According to HSE06 (partly with r²SCAN force constants) + T-matrix and Boltzmann transport, Rh on Si's site in 3C-SiC (space group F-43m) (charge +1, no free-carrier scattering, 1e20 defects/cm³, 300 K, relaxation-time approximation) (remark: the same calculation in r2SCAN missed its lab check on dopants that give free carriers; the defect's scattering is probably a little low; may not be converged in the phonon mesh; from a small supercell, whose images affect the defect strongly) has a phonon frequency at 50% cumulative lattice thermal conductivity of 2.6 THz and a phonon mean free path (MFP) at which cumulative κ reaches 50% of the total of 960 nm.